Formula & Symmetry & Method & Remark & Calculated bandgap energy [eV] & lab value \\
\hline
GdAgHg$_7$Cd$_3$Te$_4$Se$_8$ & P1 & HSE06 & - & 0.76 & - \\
Mg$_3$CdSe$_4$ & Pmn2$_1$ & HSE06+D3 & - & 3.27 & - \\
TmAgSe$_2$ & P2$_1$2$_1$2$_1$ & HSE06 & 4f levels left out & 2.05 & - \\
Ca$_{15}$Sn$_{16}$OsO$_{48}$ & R3 & B3LYP & - & 1.93 & - \\
LiRhCdSn & P6$_3$mc & r2SCAN+rVV10 & - & 0.00 & - \\
MgZr & P4/nmm & r2SCAN & - & 0.00 & - \\
rutile-type zirconia & - & HSE06 & - & 5.23 & ZrO2 (phase not stated): band gap = 5.8 eV (indirect) \\
Gd2W4O15 & P21/c & HSE06 & - & 5.49 & - \\
anglesite (lead sulfate) & Pnma & r2SCAN & - & 4.69 & - \\
Ni5AlGe3 & P63/mcm & r2SCAN & - & 0.00 & - \\
InSbSe & P3m1 & r2SCANh & - & 0.87 & - \\
Na3Sc2V3O12 & Ia-3d & HSE06 & - & 4.80 & - \\